With HSE12s, we obtain for LiBa$_3$SrB$_3$N$_6$ (#166) (remark: doubtful: it includes the strain energy of another functional's geometry) an energy of mixing ΔE$_{mix}$ (reference states: LiSr$_4$B$_3$N$_6$ and LiBa$_4$B$_3$N$_6$, both in space group Im$\bar{3}$m) of 0.762 meV per atom.